At the r²SCAN level, orthorhombic Fe2Te2Y5 (0 1 0) in Cmcm shows a surface energy of 0.79 J m-2. According to r2SCAN+rVV10, tetragonal Sr3Zn in P4/mmm (spin-restricted) has a volume of 41.1 Å³ per atom. At the r2SCAN+rVV10 level, Li3ZnGa6 in R-3m shows a formation energy per atom of -0.25 eV atom⁻¹. At the r2SCAN+rVV10 level, a neutral Ag vacancy in Ag8BiTe6 in R-3 (Ag-rich) shows an E_f of 0.71 eV.